Calculations on ordered CaZn0.5Cd0.5As0.25P0.75 (Pm, monoclinic) with r2SCAN0 (remark: doubtful: it includes the strain energy of another functional's geometry) yield a formation energy referenced to the P2/m phases of Ca2ZnCdP2 and Ca2ZnCdAs2 of 0.400 meV/atom.